compound; space group; system; functional; remark; result
Hf₀.₅Zr₀.₅O₂ (polar orthorhombic, No. 29) doped with Ge and Ce on 6.25% and 6.25% of the cation sites respectively; -; stress-free, one quasi-random Hf14Zr14Ge2Ce2O64 cell, single domain, axis 1 the long one and 3 along the polarization as counted from fluorite; r2SCAN+rVV10; not checked against measurements; "piezoelectric constant e33 -1.94 C/m²; piezoelectric constant e31 -2.00 C/m²; piezoelectric constant e32 -1.84 C/m²; piezoelectric constant e15 -0.33 C/m²; piezoelectric constant e24 0.98 C/m²"
ZrSi2; Cmcm; (100) surface, C49 structure, axes c < a < b, 16.6 Å slab, relaxed in the 1×1 cell, a cut that shares one atomic plane's atoms between the two sides, with 1 Zr and 1 Si per cell outermost on one side and 1 Zr and 3 Si per cell on the other, on the side cut with 1 Zr and 3 Si per cell outermost, for the outermost Si atom; r²SCAN; r2SCAN probably overstates the clean faces' magnetism; "outward displacement from the bulk site 0.28 Å; lateral displacement from the bulk site 0.33 Å; Bader charge -0.59 e; shortest Si-Si distance 2.306 Å; atomic magnetic moment 0.00 μB"
c-boron monoarsenide; -; hydrogen interstitial (Hᵢ), charge -1, C3v symmetry; RPBE at r2SCAN's lattice; -; bond length H-B (at the defect, 64-site cell, one k-point) 1.224 Å
cubic aluminium arsenide; -; hydrogen interstitial neighboring substitutional oxygen on the arsenic site (Hᵢ–O_As), charge +2; r²SCAN; -; "Bader charge of Al (mean over 2 atoms 2.1 Å from the defect's centre) 2.09 e; Bader charge of Al (one atom 3.2 Å from the defect's centre) 1.89 e; Bader charge of As (mean over 2 atoms 3.2 Å from the defect's centre) -1.99 e; Bader charge of As (one atom 3.4 Å from the defect's centre) -1.99 e; Bader charge of Al (one atom 3.8 Å from the defect's centre) 2.00 e; Bader charge of As (mean over 2 atoms 3.9 Å from the defect's centre) -1.96 e"
α-aluminum(III) oxide; #167; oxygen self-interstitial neighboring substitutional lanthanum on the aluminum site (Oᵢ–La_Al), in its lowest form at each charge; r²SCAN; not checked against measurements; "relaxation volume (charge 0) 27.0 Å³; slope of the formation energy with tensile biaxial strain in the (001) plane (charge 0) -881 meV/%; slope of the formation energy with tensile strain under uniaxial stress along [100] (charge 0, minimum over orientations) -360 meV/%; slope of the formation energy with tensile strain under uniaxial stress along [100] (charge 0, maximum over orientations) -259 meV/%"
the aqueous oxidation of the Ge-H bond of GeH3-H by H2O2 with F⁻; -; 3 further explicit waters, etchant at 1 mol/L, its parts already together, one-step oxidation; ωB97M-V/SMD//B3LYP-D4; "this method missed its lab check; probably too high, as this functional overestimates saddles with a long O-O bond"; electronic energy of the transition state relative to the separated reactants (Ge-O forms, H-O forms, Ge-H breaks, O-O breaks and H transfer) 134.6 kJ/mol
Si; Fd-3m; Re on Si's site at the perfect screw dislocation, Burgers vector 1/2⟨110⟩, line along ⟨110⟩, core structure: glide set, reconstructed with a double period, one defect per 15.4 Å of line; r²SCAN; -; "distance from Re to its nearest atom (in the bulk, charge -1) 2.34 Å; Löwdin charge of Re (in the bulk, charge -1) 0.06 e"
bixbyite diindium trioxide; -; oxygen self-interstitial neighboring substitutional silicon on the indium site (Oᵢ–Si_In), charge -1, C1 symmetry, local vibrational mode: the highest of 6 found about its light atoms, mainly a stretch of Si-O; r²SCAN; "its lab check passed, but had no case like this; further local modes may be missing"; "harmonic wavenumber 965 cm-1; harmonic wavenumber (³⁰Si in place of ²⁸Si at the defect's Si) 958 cm-1; harmonic wavenumber (¹⁸O in place of ¹⁶O at the defect's O) 929 cm-1; harmonic wavenumber (¹⁸O in place of ¹⁶O at an O 1.66 Å from the defect's Si) 963 cm-1"
wurtzite gallium mononitride; -; substitutional manganese on the gallium site neighboring substitutional indium on the gallium site (Mn_Ga–In_Ga), charge -1, spin 5/2, about Cs symmetry, nucleus: Ga with 4 N at 1.90 to 1.96 Å, 3.16 Å from the atom with the most spin, mean of 2 alike; HSE; the isotropic part lacks core polarization; "principal ⁶⁹Ga hyperfine value (smallest in size) 6.99 MHz; principal ⁶⁹Ga hyperfine value (middle in size) 7.87 MHz; principal ⁶⁹Ga hyperfine value (largest in size) 9.10 MHz"
SiHCl₃ on EtCp-covered Co/Si-terminated CoSi(100) (1.9 EtCp per nm²); -; 1.56 nm² cell; rev-vdW-DF2; "this method missed its lab check on clean surfaces; it may split as it lands"; adsorption energy (negative if bound) -0.60 eV
additional He atom in a-Ti₃₅Al₁₅N₅₀; -; in one cell, at the most stable site, with nearby atoms N 2.40, N 2.44, N 2.47, Al 2.51, N 2.64, Al 2.73, N 2.73, Al 2.86, Ti 2.92, Ti 2.94, Ti 2.97, Ti 2.98, Ti 3.17, Ti 3.47, Ti 3.69 Å away; r²SCAN; a learned potential made the glass; "vibrational frequency of He in the fixed host (lowest of three modes) 165 cm⁻¹; vibrational frequency of He in the fixed host (middle of three modes) 352 cm⁻¹; vibrational frequency of He in the fixed host (highest of three modes) 507 cm⁻¹"
hydroxylated anatase TiO₂(001) surface with a terminal OH density of 4.7 nm⁻²; -; "reaction O-TiBr3* + H2O → O-TiBr2(OH)* + HBr (co-reactant's ligand exchange; following O-H* + TiBr4 → O-TiBr3* + HBr; the grafted Ti is bonded to one O and one OH of the surface), 1.28 nm² cell"; ωB97M-V//r2SCAN+rVV10; "r2SCAN+rVV10 missed its lab check on barriers; the barrier may be largely the molecule's release from another site; the saddle covers only part of the step; the saddle may be that of another motion"; "activation barrier (largest rise from a minimum to a saddle) 0.75 eV; transition-state energy (relative to the separated reactants) -0.15 eV; overall barrier (largest rise from any state to a later one, desorption included) 0.93 eV"
Ge(100)-(2×1):H,SH (one of each per dimer, SH at the same end of every dimer in a row); -; "band of the bend of SH bonded to Ge (the higher in wavenumber of 2 such; one mode per cell) at the reacting site before the step S-H* + SiMe3(NMe2) → S-SiMe3* + HNMe2, 1.3 nm² cell"; GGA-PBEsol; -; harmonic wavenumber 713 cm-1
the aqueous cleavage of the Si-O bond of Si(OH)F2-OH by H3PO4 with H3O⁺; -; 3 further explicit waters, etchant at 1 mol/L, its parts already together, associative path; LC-ωPBE-D3(BJ)/SMD//B3LYP-D4; this method missed its lab check; "Gibbs energy of the reactant complex relative to the separated reactants (25 °C) 31.0 kJ/mol; Gibbs energy of the first transition state relative to the separated reactants (Si-O forms, 25 °C) 47.4 kJ/mol; Gibbs energy of the first intermediate relative to the separated reactants (adduct, 25 °C) 21.8 kJ/mol; Gibbs energy of the second transition state relative to the separated reactants (H transfer, 25 °C) 41.6 kJ/mol; Gibbs energy of the second intermediate relative to the separated reactants (adduct, 25 °C) 35.5 kJ/mol; Gibbs energy of the third transition state relative to the separated reactants (Si-O breaks, 25 °C) 46.5 kJ/mol"
amorphous-Al₂O₃/β-Ga₂O₃(2̄01) stack; -; "Al atom (bonded to 3 O at 1.75 to 1.77 Å and 1 H at 1.75 Å; bonded to the added H; 0.5 Å into the amorphous Al2O3 from the interface) at an O vacancy with added H (charge +1; 0.9 Å into the amorphous Al2O3 from the interface) in a stack"; HSE06 ΔSCF; "atoms' shifts narrowly missed their lab check; one small model of the interface; the glass has partly ordered; the frozen core made Al's shifts 12% off in test molecules"; core-level Al 2p binding-energy shift (relative to the mean line inside the amorphous Al2O3 without the defect) 0.74 eV
RuTi; #221; Mg impurity, rich limits set by the pure elements or spontaneous vacancies, ignoring other compounds; r²SCAN; "this method missed its lab check; this route is in doubt"; "equilibrium activation energy of diffusion by Ru vacancies, from its most stable site (Ru-rich) 10.12 eV; equilibrium activation energy of diffusion by Ru vacancies, from its most stable site (Ti-rich) 5.43 eV"
amorphous SiO₂ surface bearing 1.4 free OH groups per square nanometer; -; "etch step (*O)2SiF2 + HF(g) + H2O(g) → (*O)SiF3 + *OH + H2O(g) (HF breaking the Si-O back bond, with H2O as the proton's relay; once the site has reacted with 1 HF), at the Si that starts bonded to F at 1.58, F at 1.58, O at 1.59 and O at 1.61 Å, whose 1.61 Å bond breaks, 1.45 nm² cell"; transition-state theory on r2SCAN+rVV10; "this method missed its lab check on barriers; one patch of a glass that a learned potential made; one site of one small amorphous model; the surface is metastable, as it has a lower form"; "log10 of the rate constant of crossing the barrier in s⁻¹ (from the adsorbed state, 25 °C) -4.4; log10 of the rate constant of crossing the barrier in s⁻¹ (from the adsorbed state, 250 °C) 2.1; log10 of the rate constant of crossing the barrier in s⁻¹ (from the adsorbed state, 600 °C) 5.6"
SF4 adsorbed on bare monoclinic HfO2(-111); -; coverage 0.76 per nm², intact; r2SCAN+rVV10; at best metastable, as a reacted form is lower in r2SCAN+rVV10; "net Bader charge on the adsorbate -0.09 e; vacuum level shift on adsorption -0.18 eV"
gas-phase dissociative ionization e⁻ + Zr(NMe2)3(O2CH) → Zr(NMe2)2(O2CH) + NMe2⁺ (rearranged) + 2 e⁻; -; -; PBE0-D3(BJ)//ωB97X-D3(BJ); not checked against measurements; thermochemical threshold energy at 0 K 9.52 eV
the first transition state in the aqueous cleavage of the Hf-O bond of Hf(OH)3-OSi(OH)3 (a cluster model of a silicate of Hf) by HF; -; "3 further explicit waters, etchant at 1 mol/L, a path on which the metal first binds the new group; at this point: Hf-F forms"; B3LYP-D4/C-PCM; -; magnitude of the imaginary frequency 116 cm-1
a Mo vacancy near the interface of amorphous SiO2 on monolayer MoS2; -; 3.1 Å into the monolayer MoS2 from interface 1, at a site bonded to 6 S; HSE06+D3(BJ); "one site in one model; the carrier is trapped on other atoms nearby; a broken-symmetry spin state"; "net spin moment (charge state -1) 1 μB; shortest distance across the vacancy, S-S (charge state -1) 2.02 Å; largest Hirshfeld spin of one atom, on Mo (charge state -1) 0.67 μB"
clean β-Ga₂O₃(010) surface; -; band of the Mo-O stretch of O bonded to Mo (one mode per cell) at the reacting site after the step MoO2Cl2 → MoO2Cl* + Cl*, 1.4 nm² cell; rev-vdW-DF2; "other bonds also changed, which the equation doesn't show; the product may have lower forms"; mean length of the stretching bonds 1.684 Å
SiHCl₃* → SiCl₃* + H* on F-precovered, Si-terminated TaSi₂(101̄2) (15.7 F/nm²); -; 1.53 nm² cell; RPBE//rev-vdW-DF2; "the layer has a lower arrangement that the search missed; the surface itself rearranges; counts from the reactant's rearranged layer; the top may be too high, as its layer is in a higher form than the reactant's; the search may have missed a lower arrangement of the layer; may include a further rebuilding of the surface"; energy of the transition state relative to the gas-phase reactant 2.65 eV
HfO₂ (polar orthorhombic, No. 29) doped with Sc and P on 6.25% and 6.25% of the cation sites respectively; -; stress-free, one quasi-random Hf28Sc2P2O64 cell, uniform polarization reversal with oxygen crossing the cation planes, through Pbcm; HSE06 on r2SCAN+rVV10 geometries; not checked against measurements; switching barrier 201.2 meV per formula unit
amorphous HfO2 on amorphous InGa3Zn2O8; -; "In atom (bonded to 6 O at 2.12 to 2.23 Å; 1.2 Å from the defect's centre; 2.2 Å into the amorphous InGa3Zn2O8 from the interface) at a Ga vacancy with added 3 H (charge +3; spin moment 1 μB; 2.4 Å into the amorphous InGa3Zn2O8 from the interface) in a stack"; HSE; "one small model of the interface; includes a wider rearrangement of the stack; an unsure alignment; atoms move off their sites"; intrinsic-atomic-orbital (IAO) charge of In (ground state) 1.26 e
bare m-ZrO₂(1̄11) surface; -; "surface Zr atom (bonded to 6 O, and to O of the adsorbate; 1.4 Å below the adsorbate-free surface's top heavy atom) beside adsorbed atomic O, coverage 0.75 per nm²"; r2SCAN ΔSCF on r2SCAN+rVV10 geometries; "its lab check passed, but had no case like this; its calibration, in a metal, may not carry over; less sure for a transition metal in a compound"; core-level Zr 3d5/2 binding energy (from the vacuum level of the adsorbate-free surface, calibrated to one measured line) 186.96 eV
amorphous InGaZnO4 (cooled at 270 K/ps); -; "In atom (bonded to 5 O; 3.75 Å from the defect) at an O vacancy with one H 4.6 Å away (charge +1; as H on metal; the missing O was bonded to 1 In and 3 Zn; the metals nearest to the vacant site are Zn at 1.9 Å, Zn at 2.3 Å, In at 2.6 Å, Zn at 2.9 Å and Ga at 3.2 Å)"; r²SCAN; "such values missed their lab check, which had only other elements; a learned potential made the glass; includes a lasting rearrangement of the glass"; "quadrupole coupling C_Q of ¹¹⁵In -193 MHz; field-gradient asymmetry η 0.66"
O at an interstitial site in amorphous In-Ga oxide (In:Ga = 2:1 at. ratio); -; -; HISS; "a learned potential made the glass; not checked against measurements; it may sooner change its charge at most sites; a lower hop is often missed"; standard deviation over sites of the lowest single-hop barrier (charge 0, the O-O bond passes to another pair of O) 0.36 eV
amorphous InGaZnO₄ with an amorphous HfO₂ overlayer; -; "O atom (bonded to 3 Hf at 2.10 to 2.13 Å; 4.4 Å from the defect's centre; 4.4 Å into the amorphous HfO2 from the interface) at interstitial O (charge -2; 5.8 Å into the amorphous HfO2 from the interface) in a stack"; HSE06 ΔSCF; "atoms' shifts narrowly missed their lab check; one small model of the interface; includes a wider rearrangement of the stack; atoms move off their sites"; core-level O 1s binding-energy shift (relative to the mean line inside the amorphous HfO2 without the defect) 0.14 eV
AlN; P63mc; Na on Al's site at the threading edge (a-type) dislocation, Burgers vector 1/3⟨11-20⟩, line along [0001], glide plane (1-100), core structure: 4 ring, one defect per 10.0 Å of line; r²SCAN; "this method missed its lab check in Si; the clean core has a lower form, which was corrected for"; "binding energy to the dislocation (positive if they attract, Fermi level 0.56 eV above the valence band) 3.29 eV; binding energy to the dislocation (positive if they attract, Fermi level 3.09 eV above the valence band) 3.00 eV"
2H-tungsten(IV) selenide; -; substitutional nitrogen on the selenium site neighboring substitutional chlorine on the selenium site (N_Se–Cl_Se), 2H polytype, at the measured lattice, charge 0, C3v symmetry, local vibrational mode: the 2nd highest of 3; r²SCAN; -; "isotope shift of the harmonic wavenumber (¹⁵N in place of ¹⁴N at the defect's N) -17.7 cm-1; isotope shift of the harmonic wavenumber (³⁷Cl in place of ³⁵Cl at the defect's Cl) -0.7 cm-1"
reactant complex of the gas-phase abstraction Ir(EtCp)(CO)2 + Cl → Ir(cyclo[C(CHCH3)CHCHCHCH])(CO)2 + HCl; -; doublet; PW6B95-D3(BJ)//ωB97X-D3(BJ); not checked against measurements; enthalpy at 298 K relative to the separated reactants -139.8 kJ/mol